Computed values

compound; case; functional; remark; ¹⁷O quadrupole coupling constant (C_Q) [MHz]; quadrupole asymmetry parameter η
amorphous InGaZnO4 of low density (5.24 g/cm³); "O atom (bonded to 2 In and 1 Ga; 3.70 Å from the defect) at interstitial H (charge +1; as a hydroxyl; nearest metals Ga at 2.4 Å, Zn at 2.4 Å, In at 3.1 Å, Ga at 3.3 Å and Ga at 3.3 Å)"; r2SCAN; "such values missed their lab check; a learned potential made the glass"; 4.94; 0.29